Calculated properties

Calculations on AuCd-type NbPt with PBEsol yield a min. optical phonon freq. at Γ (imag. as negative) of 90.95 cm-1.
With r²SCAN+rVV10, we obtain for PdAu2Zn (space group I-4m2) a ΔH_f of -0.27 eV per atom.
With r²SCAN, we obtain for orthorhombic Cu2 O1 Rb2 Se1 (space group Amm2, no. 38) a ΔH_f of -0.87 eV per atom.
With r²SCAN, we obtain for tetragonal Ir1 Zn3 (space group I4/mmm, no. 139) (lattice parameters set to Zn₃Al values) a ρ_0λ within the basal plane of 11.54 10⁻¹⁶ Ω m² and a bulk resistivity × MFP, c direction of 8.747 10⁻¹⁶ Ω m².
With r²SCAN, we obtain for Rb2VF4 (space group I4/mmm) (-0.5% biaxial strain in the (001) plane) a frequency of the highest optical mode at Γ in the computed cell of 519.5 cm-1, a maximum spin magnetic moment on a single atom of 2.404 μ_B, a strain energy E_s of 0.329 meV atom⁻¹ and an average of the two in-plane principal stresses (tension taken as positive) of -0.630 GPa.
With PBEsol, we obtain for Zr2PdAu3 (space group P4mm) a min. optical phonon freq. at Γ (imag. as negative) of 66.41 cm-1.
With PET-OMAD-S (machine-learned potential), we obtain for B2 barium telluride ((001) plane strained biaxially by -1.5%, remaining dimensions unchanged) a strain energy E_s of 4.723 meV atom⁻¹ and an average of the two in-plane principal stresses (tension taken as positive) of -1.421 GPa.
Calculations on tetragonal Al2 Pt2 Ta1 V1 (space group P4̄m2, no. 115) with r²SCAN+SOC yield a V/N of 17.5 Å³ per atom.
Calculations on rhombohedral Ag2 Cl6 Ge1 Pb1 (space group R3, no. 146) with GW (G0W0@HSE06) yield a calculated E_g of 5.35 eV.
Calculations on B2 rhodium aluminide (biaxial ε_∥ = +2%, (111) plane) with PBEsol yield a min. optical phonon freq. at Γ (imag. as negative) of 255.2 cm-1.
Calculations on AgCu2InSe4 (space group I-42m) with PET-MAD-S 1.6 (machine-learned potential) yield a V/N of 23.8 Å³ per atom.
Calculations on rhombohedral Fe1 La2 O6 Zn1 (space group R3̄, no. 148) (at 10 GPa) with AM05 yield a magnetic moment of 0.20 Bohr magnetons per atom.
Calculations on zinc-blende cadmium sulphide (space group F4̄3m, no. 216) (+1% strain applied along the [001] axis) with r²SCAN yield a calculated direct gap E_g,dir of 1.525 eV. Experiment gives unstrained CdS (sphalerite, F-43m) a band gap of 2.42 eV (298 K).
With LDA, we obtain for tetragonal Al5 P1 Sb4 (space group I4̄, no. 82) (biaxial ε_∥ = +2.4%, (001) plane) a calculated direct gap E_g,dir of 1.215 eV.
Calculations on WMo2S2Se4 (space group Cm) (+1.2% uniaxial strain along [010]) with rVV10 yield a strain energy E_s of 1.453 meV atom⁻¹ and an axial stress under uniaxial loading (tensile positive) of 1.879 GPa.
Calculations on Sc2SbBi (space group P63/mmc) (at 1.5 GPa) with r²SCAN yield a density of electronic states g(E) within roughly 0.2 eV on either side of the Fermi level of 0.186 states/eV per atom.